DFT results

monoclinic GeHf2O6 (C2, monoclinic) / DFT-PBEsol / average electron effective mass: 0.59 m₀
trigonal AsSbCl3I3 (P3, trigonal) / r2SCAN+D3(BJ) / average electron effective mass: 1.23 m₀
Rb2FBr (P4/mbm) / DFT (r2SCAN) / average electron effective mass: 0.42 m₀
In4TeSeS2, sheet, -1% uniaxial strain in its plane, at right angles to a shortest lattice vector / GLLB-SC / average electron effective mass: 0.24 m₀
Sr3AsSb (Pm-3m), at 2 GPa / BLYP (remark: doubtful: the gap is so narrow that the bands may be inverted) / average electron effective mass: 0.03 m₀
α-silicon nitride (P31c, trigonal), biaxially strained by -3% in the (0001) plane / DFT-PBEsol / average electron effective mass: 0.76 m₀ [experimental value: Si3N4 (amorphous): electron mass 0.5 m_e (film, approximate value)]
tetragonal Ag2PdBr4 (P4/mmm, tetragonal), fixed K2PdBr4 cell / DFT-PBEsol / average electron effective mass: 0.30 m₀
LuYSi2O7 (C2/c) / DFT (r2SCAN) / average electron effective mass: 0.51 m₀
rhombohedral zinc germanium nitride (R-3m, rhombohedral) / DFT (r2SCAN) / average electron effective mass: 0.36 m₀
hexagonal MoSeTe (P-6m2, hexagonal) / DFT (r2SCAN) / average electron effective mass: 0.71 m₀
rhombohedral MgZnSi2O6 (R3, rhombohedral) / DFT-PBE / average electron effective mass: 0.37 m₀
tetragonal CsRbFCl (P4mm, tetragonal) / DFT (LDA) / average electron effective mass: 0.45 m₀
rhombohedral Al2InGaO6 (R3, rhombohedral), at a pressure of 6 GPa / BLYP+D3 / average electron effective mass: 0.29 m₀
cubic potassium iodide (Pm-3m, cubic), biaxially strained by +1.6% in the (110) plane / DFT-PBEsol / average electron effective mass: 0.28 m₀ [experimental value: unstrained KI (phase not stated): electron mass 0.536 m_e (polaron mass, at 5 K or lower, cyclotron resonance)]
rhombohedral Zn3InAlO6 (R3m, rhombohedral), biaxially strained by -1% in the (0001) plane / DFT-PBEsol / average electron effective mass: 0.24 m₀
orthorhombic SnTiO3 (Amm2, orthorhombic), at a pressure of 10 GPa / DFT-PBE / average electron effective mass: 0.81 m₀
monoclinic TiSnSi2O8 (C2, monoclinic), fixed SnSi2GeO8 cell / DFT (LDA) / average electron effective mass: 0.77 m₀
orthorhombic ScB6N7 (Fmm2, orthorhombic), fixed AlB6N7 cell / DFT (LDA) / average electron effective mass: 0.69 m₀
rhombohedral Li3NbTe3S (R3m, rhombohedral) / DFT-PBE / average electron effective mass: 1.50 m₀
cubic PZO (Pm-3m, cubic), at a pressure of 5 GPa / rev-vdW-DF2 / average electron effective mass: 0.27 m₀
tetragonal SnSi4C5 (I-4, tetragonal) / PBE+D3(BJ) (remark: doubtful) / average electron effective mass: 0.30 m₀
rhombohedral Cs2FCl (R-3m, rhombohedral) / DFT-PBE / average electron effective mass: 0.43 m₀
cubic thallium hexachlorostannate (Fm-3m, cubic), at a pressure of 1 GPa / DFT-PBEsol / average electron effective mass: 0.38 m₀
GeSi4C5 (P3m1) / DFT-PBE / average electron effective mass: 0.34 m₀